DFT results

Compound & Space group & System & Theory & Result \\
\hline
La-Ni-Sn compound LaNiSn & No. 62 & - & r²SCAN & bulk modulus 70 GPa \\
Ti-Ta-Pt compound TiTa$_3$Pt$_8$ & No. 38 & (100)-oriented surface & r²SCAN & surface energy 1.88 J/m² \\
CrB-type yttrium monosilicide & - & - & r²SCAN & magnetic moment 0.00 μB per atom \\
Pt-Au compound Pt$_3$Au & No. 164 & (0001)-oriented surface & r²SCAN & work function 5.44 eV \\